Simulation summary

Zr₅Ge₂.₂₅Sb₀.₇₅ (P6₃/mcm), chemically disordered alloy / r2SCAN / atomic volume 20.5 Å³/atom
monoclinic Mn₃O(PO₄)₃ (P2₁/m) / r²SCAN+U / net magnetization 0.52 T / spin polarization at the Fermi level 100 %
triclinic tungsten trioxide(001) surface (P-1), outermost layer O, subsurface WO₂ / r2SCAN / energy of occupied surface states above the valence band maximum 0.18 eV / onset of empty surface states below the bulk CB edge 0.54 eV / direction-averaged surface stress (tensile positive) 1.3 N/m
BaZr2F10 (C2/c), Gd on Ba's site / r²SCAN with HSE06 band edges (remark: further charges may be stable) / number of unpaired electrons outside 4f shells in charge state +1 0.00 / number of unpaired electrons outside 4f shells in charge state 0 1